Simulation summary

When IrRuMoO$_{6}$ (space group P3m1, trigonal) (+0.5% (0001) biaxial strain) is calculated with DFT (PBEsol), the volume is 9.6 Å³/atom.

We ran DFT (PBEsol) on HZnOF (space group Pnma) (+4.5% shear strain between [100] and [010]) and found that its calculated smallest direct gap is 2.615 eV.

When K2AuCuS2 (space group C2/m) is calculated with TASK (remark: doubtful), the hole mass (harmonic mean over directions) is 0.506 m_e.

When Ir$_{2}$Fe$_{3}$Cr$_{3}$N$_{2}$ (space group Fmmm, orthorhombic) is calculated with DFT (r2SCAN) (remark: doubtful: the run may have ended in a false, metastable or unconverged electronic or spin state), the mean distance from Fe to its 2 nearest neighbours is 1.957 Å.

When Ga$_{2}$In$_{3}$AsSb$_{4}$ (space group Imm2, orthorhombic) is calculated with DFT (PBEsol), the bulk modulus is 48 GPa.

When ZnAu$_{2}$Sr (space group R$\bar{3}$m, rhombohedral) (using the SrRh$_{2}$Zn cell parameters) is calculated with DFT (PBEsol), the density of states within about 0.2 eV of the Fermi level is 0.390 states/eV per atom, the mean Fermi velocity is 7.973 10⁵ m/s, the Drude plasma energy (mean over directions) is 6.048 eV, the Drude plasma energy (in the basal plane) is 6.939 eV, the Drude plasma energy (along c) is 3.664 eV and the resistivity times mean free path, ρλ (mean over directions) is 13.00 10⁻¹⁶ Ω m².

We ran GLLB-SC on NaSe (space group P-1) and found that its calculated smallest direct gap is 2.279 eV.

We ran DFT (LDA) on Sc$_{2}$SiGeS$_{6}$ (space group R3, rhombohedral) and found that its energy of formation is -1.33 eV/atom.